Simulation summary

La3O3Sn (P-1, triclinic), substitutional As on the O site (site 3 of 3), substitution level 1/12 by BEEF-vdW => density of states within about 0.4 eV of the Fermi level 0.220 states/eV per atom
Se2Te2TiZr, neutral Ti-on-Te antisite in a sheet, 36 atoms per supercell, pure elements as reference by r²SCAN-L (remark: doubtful: it includes the strain energy of another functional's geometry) => formation energy 2.42 eV
PtTeSeS3 (P1) by optB88-vdW (remark: doubtful: it includes the strain energy of another functional's geometry) => energy of mixing from PtTeSe4 and PtTeS4 in the C2/m structure 3.973 meV/atom
Pd2Te3 (R-3c), (10-11) surface, 11.5 Å film by GGA-PBEsol => mean distance to the nearest neighbour 2.612 Å, distance between the film's outermost nuclei 9.823 Å, shortest distance between two atoms 2.569 Å